Calculated properties

Cs$_2$CdPbBr$_6$ [#225], biaxially strained by +2% in the (001) plane; PBE+D3(BJ); hole eff. mass (directional harmonic avg.): 0.533 m₀; total energy per atom referenced to zero strain: 4.705 meV per atom; direction-averaged in-plane stress σ$_{ip}$ (positive for tension): 0.947 GPa
Se [#152]; GGA-PBE; hole eff. mass (directional harmonic avg.): 0.231 m₀; vs experimental value: hole mass = 1.4 m_e (trigonal, density-of-states)
SnPt2S2Te3Se, sheet, +2.4% uniaxial strain along a shortest lattice vector; vdW-DF-cx (remark: doubtful); hole eff. mass (directional harmonic avg.): 0.878 m₀
Al$_2$B$_3$N$_4$P [#44], +1.12% [001]/[100] shear strain; revTPSS (remark: doubtful); hole eff. mass (directional harmonic avg.): 0.403 m₀
Pb$_3$Ti$_2$SnO$_9$ [#6], biaxially strained by -1% in the (001) plane; PBE+U (remark: doubtful); hole eff. mass (directional harmonic avg.): 0.568 m₀
Sc$_2$AlGaN$_4$ [#8]; LDA; hole eff. mass (directional harmonic avg.): 0.436 m₀
Ge$_5$Si$_7$ [#156]; GGA-PBE; hole eff. mass (directional harmonic avg.): 0.132 m₀
InAs [F-43m], at 3 GPa; MS2 (remark: doubtful: the gap is so narrow that the bands may be inverted); hole eff. mass (directional harmonic avg.): 0.044 m₀; vs experimental value: InAs (F-43m) at ambient pressure: hole mass = 0.41 m_e (mean value)
Ga3P2As [Cc], -1% biaxial strain in the (001) plane; GLLB-SC; hole eff. mass (directional harmonic avg.): 0.212 m₀
Y$_2$ScInN$_4$ [#119]; GGA-PBE; hole eff. mass (directional harmonic avg.): 0.409 m₀
W3MoO12 [I4mm], at 12 GPa; RPBE (remark: doubtful); hole eff. mass (directional harmonic avg.): 1.642 m₀
GaBN$_2$ [#25], lattice parameters set to AlBN$_2$ values; r²SCAN (remark: doubtful); hole eff. mass (directional harmonic avg.): 0.726 m₀
W$_2$Mo$_2$STe$_7$ [#6], under uniaxial strain of +1% in the [100] direction; rev-vdW-DF2; hole eff. mass (directional harmonic avg.): 2.056 m₀; total energy per atom referenced to zero strain: 0.910 meV per atom; applied uniaxial stress (σ > 0 for tension): 1.233 GPa
Mg2SnGeO6 [R3], +2% biaxial strain in the (11-20) plane, other dimensions held; PBE+D3(BJ) (remark: doubtful); hole eff. mass (directional harmonic avg.): 2.033 m₀
Sr$_2$HfSnO$_6$ [#225]; GGA-PBEsol (remark: doubtful); hole eff. mass (directional harmonic avg.): 1.189 m₀
ordered Ge$_{0.5}$Si$_{2.5}$N$_4$ [#6], biaxially strained by -1.5% in the (001) plane; revPBE; hole eff. mass (directional harmonic avg.): 1.132 m₀
TeI, nanosheet, +0.75% equibiaxial in-plane strain; GGA-PBEsol; hole eff. mass (directional harmonic avg.): 1.036 m₀; total energy per atom referenced to zero strain: 0.358 meV per atom; average in-plane stress (tensile positive): 0.181 N/m
Pb$_3$Si$_3$WO$_{12}$ [#146]; GGA-PBEsol (remark: doubtful); hole eff. mass (directional harmonic avg.): 3.617 m₀
Ba$_2$PbZr$_3$O$_9$ [#123], at 10 GPa; GGA-PBEsol (remark: doubtful); hole eff. mass (directional harmonic avg.): 1.551 m₀
RbLiTa$_2$O$_6$ [#38], (001) biaxial strain, ε$_∥$ = -3%, ε$_⊥$ = 0; GGA-PBE (remark: doubtful); hole eff. mass (directional harmonic avg.): 1.614 m₀
CuSbF4 [R-3m]; GGA-PBE (remark: doubtful); hole eff. mass (directional harmonic avg.): 6.946 m₀
LiBe2BO3F2 [R32]; r2SCAN+D3(BJ) (remark: doubtful); hole eff. mass (directional harmonic avg.): 2.051 m₀
NaBiTe$_2$ [#141]; GGA-PBE (remark: doubtful); hole eff. mass (directional harmonic avg.): 0.707 m₀
α-alane (AlH$_3$), under uniaxial strain of +2% in the [0001] direction; r²SCAN (remark: doubtful); hole eff. mass (directional harmonic avg.): 2.591 m₀
CdZn$_5$S$_6$ [#156]; PBEsol+U; hole eff. mass (directional harmonic avg.): 0.593 m₀
Sn$_3$GeSi$_2$N$_8$ [#5]; WC; hole eff. mass (directional harmonic avg.): 1.508 m₀
HfZr$_2$SnO$_8$ [#25]; GGA-PBE (remark: doubtful); hole eff. mass (directional harmonic avg.): 1.373 m₀
PbZn$_3$Te$_4$ [#156]; GGA-PBEsol; hole eff. mass (directional harmonic avg.): 0.352 m₀
cubic perovskite PbSnO$_3$; revPBE (remark: doubtful); hole eff. mass (directional harmonic avg.): 1.536 m₀
GeSi$_2$O$_6$ [#5], biaxially strained by +2% in the (001) plane; GGA-PBE (remark: doubtful); hole eff. mass (directional harmonic avg.): 3.506 m₀
CsBiMo$_2$O$_8$ [#164]; SCAN (remark: doubtful); hole eff. mass (directional harmonic avg.): 1.989 m₀
Cs$_2$Cd$_2$Cl$_3$Br$_3$ [#187]; LDA (remark: doubtful); hole eff. mass (directional harmonic avg.): 0.980 m₀